Calculations on a Zn atom (bonded to 5 O; 3.89 Å from the defect) at an O vacancy (charge +2; the missing O was bonded to 2 In, 1 Ga and 1 Zn; nearest metals Zn at 2.0 Å, In at 2.4 Å, Ga at 2.6 Å, In at 2.8 Å and Zn at 3.2 Å) in amorphous InGaZnO4 (cooled at 3 K/ps) with HSE06 on r2SCAN geometries (remark: such values missed their lab check; a learned potential made the glass) yield a ⁶⁷Zn quadrupole coupling C_Q (eQV_zz/h) of -30.8 MHz.